Calculated properties

r2SCAN+D3(BJ) predicts that ScSbSeTe$_2$ (space group No. 12) has a hole mass (harmonic mean over directions) of 0.398 m_e.
BEEF-vdW gives Co$_2$Al$_2$Ge (space group No. 164) a volume of 13.7 Å³/atom.
MS-B86bl predicts that NiInBi (space group No. 186) has a volume of 22.1 Å³/atom.
r²SCAN gives Sn$_2$MnTe$_4$ (space group No. 12) a formation energy of -0.28 eV/atom.
GGA-PBEsol gives MgScCuZn (space group F-43m) a bulk modulus of 81 GPa.
WC predicts that SrAgIn$_2$ (space group No. 160) has a density of states within about 0.2 eV of the Fermi level of 0.395 states/eV per atom and a mean Fermi velocity of 7.239 10⁵ m/s.
HSE06 predicts that CdPbF$_6$ (space group No. 148) has a calculated smallest direct gap of 4.306 eV.
GGA-PBEsol gives Y$_2$ScInN$_4$ (space group No. 139) (remark: doubtful) a static dielectric constant of 82.6.
MACE-MPA-0 (machine-learned potential) predicts that Ta2VCo2Cu (space group C2/m) has a shear modulus (Hill average) of 77.89 GPa, a Young's modulus (Hill average) of 205.8 GPa, a Poisson's ratio (Hill average) of 0.321, a longitudinal speed of sound in a polycrystal of 4.944 km/s, a transverse speed of sound in a polycrystal of 2.537 km/s and an elastic Debye temperature of 354.5 K.
HSE06 gives NbMo5PtIr (space group Pmm2) (remark: doubtful: it includes the strain energy of another functional's geometry) a formation energy of -0.14 eV/atom.
SG4 predicts that Ba$_2$CN$_2$Cl$_2$ (space group No. 12) has an elastic Debye temperature of 211.9 K.
r²SCAN gives NaGeO$_6$I (space group No. 149) (under biaxial strain of -3% in the (0001) plane) a calculated smallest direct gap of 4.054 eV.